Simulation summary

bare Ru(0001) surface, bis(acetylacetonato)dicarbonylruthenium adsorbed on a full inhibitor layer of (dimethylamino)trimethylsilane (bound by SiMe3(NMe2) → SiC5H14N* + ½ H2; 1.9 per nm²), less one molecule per cell,, 1.57 nm² cell; r2SCAN+rVV10; shortest distance from the molecule's C to the surface's Ru 1.89 Å; shortest distance from the molecule's O to the surface's Ru 2.03 Å; height of the precursor's Ru above the undisturbed layer's top heavy atom -1.7 Å; net Bader charge of the adsorbed molecule -1.51 e